LDA predicts that trigonal AlGa2N3 [P3m1] (-2.4% strain applied along the [11-20] axis) has a ⟨ε⊥⟩ of 0.585 %.